{"formula": "a free-standing (010) film of 6 cation layers cut from polar orthorhombic (Pca21) HfO2", "case": "polar axis c, 2×1 cell, bare, doped with 1 Al for Hf and 1 interstitial H per 53 Å² cell, dopants in the middle layers", "xc": "r²SCAN on r²SCAN+rVV10 geometries", "remark": "not checked against measurements", "Al solution energy with α-Al2O3 and H2O as reactants and monoclinic HfO2 as product [eV per Al]": 0.336}